Computed values

Task: estimate the r2SCAN result for tetragonal Al2ScLaO6 in P4/mmm (1 + 1 superlattice).
Answer: electron effective mass m* 0.83 m_0

Task: estimate the r2SCAN result for chalcopyrite magnesium germanium phosphide (remark: doubtful).
Answer: electron effective mass m* 0.35 m_0

Task: estimate the PBE result for Na2Bi2S3Te in Cm.
Answer: electron effective mass m* 0.22 m_0

Q: What does WC give for ScInGaAlO6 in R3 (1 + 1 superlattice)?
A: The electron effective mass m* is 0.35 m_0.

Q: What does revPBE give for tetragonal HfCeO4 in P4/mmm (1 + 1 superlattice)?
A: The electron effective mass m* is 3.54 m_0.

Task: estimate the PBE result for rhombohedral GaInAl2P2As2 in R3m (2 + 2 superlattice).
Answer: electron effective mass m* 0.10 m_0

Task: estimate the PBE result for orthorhombic disilicon dinitride oxide (Si2N2O) in Cmc21.
Answer: electron effective mass m* 0.45 m_0

Q: What does TASK give for half-Heusler TiNiGe in F-43m?
A: The electron effective mass m* is 0.93 m_0.

Q: What does BLYP give for CuGaSeS in I212121 (1 + 1 superlattice)?
A: The electron effective mass m* is 0.06 m_0.

Task: estimate the PBEsol result for orthorhombic GaAlPAs in Pmm2 (3 + 3 superlattice).
Answer: electron effective mass m* 0.30 m_0

Task: estimate the r2SCAN result for orthorhombic CuRbS2 in Cmcm.
Answer: electron effective mass m* 0.75 m_0

Q: What does PW91 give for Li2NbBiO6 in R32 (2 + 2 superlattice)?
A: The electron effective mass m* is 0.58 m_0.

Task: estimate the r2SCAN+D4 result for orthorhombic ordered In0.75Al0.25P in Amm2.
Answer: electron effective mass m* 0.11 m_0

Task: estimate the PBEsol result for hexagonal YLaBr6 in P-6 (remark: doubtful).
Answer: electron effective mass m* 1.47 m_0

Q: What does PBEsol give for Ga3PAsSb in Cm?
A: The electron effective mass m* is 0.04 m_0.

Task: estimate the PBE result for ZnCdTe2 in P3m1 (4 + 4 superlattice).
Answer: electron effective mass m* 0.06 m_0

Q: What does PBEsol give for tetragonal ordered BaTe0.5Se0.5 in P4/nmm (4 + 4 superlattice) (remark: doubtful)?
A: The electron effective mass m* is 0.35 m_0.

Q: What does r2SCAN give for Cs2CdPbBr6 in P4/mmm (2 + 2 superlattice)?
A: The electron effective mass m* is 0.34 m_0.

Q: What does r2SCAN give for monoclinic CdPb3Te2Se2 in P21/m (2 + 2 superlattice)?
A: The electron effective mass m* is 0.17 m_0.

Q: What does PBE give for Ga2AlBP4 in Pm (remark: doubtful)?
A: The electron effective mass m* is 0.33 m_0.

Task: estimate the PBE result for tetragonal InCdScC2 in P-4m2.
Answer: electron effective mass m* 0.21 m_0

Q: What does PBEsol give for tetragonal tantalum nitride (TaN) in I41md?
A: The electron effective mass m* is 0.44 m_0.

Task: estimate the r2SCAN result for Pb2Cd2Se2TeS in Pc (2 + 2 superlattice).
Answer: electron effective mass m* 0.21 m_0

Q: What does PBE give for tetragonal Zn2CdMgO4 in P4/mmm (1 + 1 superlattice) (remark: doubtful: the gap is so narrow that the bands may be inverted)?
A: The electron effective mass m* is 0.20 m_0.